Simulation summary

According to r2SCAN+DMFT at 600 K, paramagnetic, with an assumed rate for phonons, ZnRu₂O₄ [Fd3̄m, #227] (double counting: following, bands: r2scan, kelvin: 600) has a ρ(T = 600 K) calculated within DMFT of 476 uOhm cm and a Seebeck coefficient S at T = 600 K from dynamical mean-field theory of 82 μV/K. According to HSE06 hybrid DFT, RbK₂InAs₂ [Pbcm, #57] has a calculated energy gap of 1.3 eV. According to r2SCAN meta-GGA, CaAs₂O₆ [P3̄1m, #162] has a mean linear thermal expansion coefficient at 300 K within the full quasi-harmonic approximation (r2SCAN) of 6.2 ppm/°C, a proportion of the positive part of the thermal expansion coefficient α at 300 K cancelled by phonons with Grüneisen parameter γ < 0, from the r2SCAN functional of 2 % and a r2SCAN lattice thermal conductivity to linear CTE ratio κ_L/α at 300 K of 2.82 MW/m. According to the Boltzmann equation for a metal (on r2SCAN's electron-phonon coupling, with PBEsol's spin-orbit correction), HfPd₄Al [I4/mmm, #139] (spin-orbit: if heavy) has a ρ_ph(300 K) from r2SCAN with any SOC correction of 16.01 uOhm cm, a phonon-limited resistivity along the most conductive direction at 300 K of 12.94 uOhm cm, a maximum-to-minimum directional resistivity ratio of 2.36, a r2SCAN electron mean free path at 300 K, including any spin-orbit correction of 23.2 nm, a Drude relaxation time at 300 K (r2SCAN, with any spin-orbit correction) of 29.5 fs and an electrical resistivity of a square nanowire 8 nm wide at 300 K (r2SCAN, with any SOC correction) of 24.8 uOhm cm. At the isotropic Eliashberg theory in r2SCAN level, CoNiSiP [Pmc21] (spin-orbit: if heavy) shows a T_c from the isotropic Eliashberg equations using r2SCAN with any SOC correction applied of 0.0 K. According to r2SCAN meta-GGA, tetragonal CsN₃ has a calculated energy gap of 4.7 eV. At the r2SCAN meta-GGA level, MgNbB₄ [Immm, #71] shows a formation energy from the elements of -0.5 eV per atom. According to r2SCAN meta-GGA, MgAu₂Ga [P6₃/mmc, #194] has a current spin polarization P (majority minus minority) of 0.00 %, a minimum plasma frequency over all directions of 4.24 eV, a ħω_p (largest principal component) of 7.29 eV, a ρλ product of 14.3 10⁻¹⁶ Ω m², a ρλ figure of merit along the optimum axis of 11.5 10⁻¹⁶ Ω m² and a product of bulk resistivity and mean free path along the least favourable axis of 27.4 10⁻¹⁶ Ω m². According to r2SCAN meta-GGA, Bi₃Nb₃TeO₁₄ [R3, #146] has a crystal density of 6.66 g/cc, an energy relative to the most stable decomposition products of 120 meV per atom and an E_coh of 5.25 eV per atom. According to r2SCAN meta-GGA, PdSe [P4₂/m, #84] has a net magnetization of 0.0 μ_B/atom. At the r2SCAN meta-GGA level, the (321) surface plane of W₃Ge [Pm3̄n, #223] shows a surface energy per unit area of 2.5 J m⁻². According to r2SCAN meta-GGA, the (001) surface plane of In₂TiSe₅ [C2/m, #12] has a VBM depth below vacuum of 5.9 eV.